Compound & Space group & System & expt. & Functional & Remark & Result \\
\hline
orthorhombic lanthanum gallate & - & under +1.5% shear between [001] and [010] & unstrained LaGaO3 (orthorhombic perovskite, Pnma): band gap = 4.4 eV & HSE & - & computed smallest direct gap 5.558 eV; energy relative to the unstrained cell 0.861 meV/atom; shear stress 1.560 GPa \\
Ti5Mo & P4/mmm & - & - & r²SCAN+SOC & - & density of states within about 0.2 eV of the Fermi level 1.783 states/eV per atom \\
triclinic Ba$_3$O$_4$S$_5$Sc$_2$Zr & No. 1 & - & - & MACE-MPA-0 (machine-learned potential) & - & volume 21.0 Å³/atom \\
orthorhombic BiCuNa$_2$ & No. 63 & - & - & r²SCAN & without LO-TO splitting & highest zone-center phonon 223 cm-1 \\
trigonal AlGa$_3$P$_4$ & No. 156 & under +1.8% shear between [0001] and [1-100] & - & PET-MAD-S 1.6+D3(BJ) (machine-learned potential) & - & energy relative to the unstrained cell 0.878 meV/atom; shear stress 0.757 GPa \\
tetragonal AgIn$_2$SnSr & No. 107 & - & - & LDA & - & density of states within about 0.2 eV of the Fermi level 0.230 states/eV per atom \\
orthorhombic Nb$_3$Sn$_2$V & No. 38 & in the unit cell of HfNb$_3$Sn$_2$ & - & optB86b-vdW & - & density of states within about 0.2 eV of the Fermi level 0.570 states/eV per atom \\
tetragonal B$_2$La$_2$NiPdRh$_4$ & No. 139 & [001] axis strained uniaxially by -1.5% & - & GGA-PBEsol & - & lowest optical phonon at the zone centre (negative if imaginary) 47.09 cm⁻¹ \\